Simulation summary

We ran PBEsol on Y2S (space group P63mc, no. 186) (remark: doubtful) and found that its ab-plane electron-phonon resistivity at room temperature is 79.23 μΩ·cm, its phonon-limited resistivity along the c axis at room temperature is 76.16 μΩ·cm, its electron-phonon interaction constant lambda is 0.334 and its electron mean free path (EMFP) at room temperature is 5.093 nm. We ran HSE06 on RuSn2 (space group I4/mcm) (+2% biaxial strain in the (110) plane) and found that its DOS near E_F (about ±0.2 eV) is 0.472 states/eV per atom, its energy relative to the unstrained structure is 12.18 meV/atom and its ⟨σ_∥⟩ (tension positive) is 4.848 GPa. When Zn4BeSe5 (space group I-4, no. 82) is calculated with MGGAC, the orientationally averaged effective hole mass (harmonic average) is 0.384 m0. We ran ωB97X on CuLa2LiO2Se2 (space group P-4m2, no. 115) and found that its computed E_g (direct) is 7.933 eV.